First-principles data

r²SCAN predicts that tetragonal PaLuO₄ (P4/mmm) has a volumetric mass density of 10.38 g/cm^3, an E_hull (compound itself excluded from the hull) of -126 meV atom⁻¹ and an E_coh of 7.66 eV atom⁻¹.

r2SCAN+rVV10 predicts that KYTe2 (R-3m) has a volumetric mass density of 4.54 g/cm^3, an E_hull (compound itself excluded from the hull) of -161 meV atom⁻¹ and an E_coh of 4.22 eV atom⁻¹.

r2SCAN+rVV10 gives tetragonal AcBaSb (I4/mmm) a volumetric mass density of 6.61 g/cm^3, an E_coh of 3.97 eV atom⁻¹ and a density of states at the Fermi energy of 0.817 per eV per atom.

r²SCAN predicts that rhombohedral IrBaLiH₆ (R3m) has a volumetric mass density of 4.94 g/cm^3, an E_hull (compound itself excluded from the hull) of 16 meV atom⁻¹ and an E_coh of 3.36 eV atom⁻¹.

r²SCAN gives rhombohedral TaScN₂ (R3m) a volumetric mass density of 9.68 g/cm^3, an E_hull (compound itself excluded from the hull) of 103 meV atom⁻¹, an E_coh of 7.15 eV atom⁻¹ and a density of states at the Fermi energy of 0.00 per eV per atom.

r2SCAN+rVV10 predicts that RbBiZnTe3 (Cmcm) has a volumetric mass density of 5.96 g/cm^3, an E_hull (compound itself excluded from the hull) of 6 meV atom⁻¹ and an E_coh of 2.75 eV atom⁻¹.

r²SCAN gives monoclinic SnHfSr₂O₆ (P2₁/c) a volumetric mass density of 7.01 g/cm^3, an E_hull (compound itself excluded from the hull) of 7 meV atom⁻¹ and an E_coh of 6.10 eV atom⁻¹.

r²SCAN predicts that hexagonal Hg₅Li (P6̄2m) has a volumetric mass density of 11.94 g/cm^3, an E_hull (compound itself excluded from the hull) of 17 meV atom⁻¹, an E_coh of 0.77 eV atom⁻¹ and a density of states at the Fermi energy of 0.19 per eV per atom.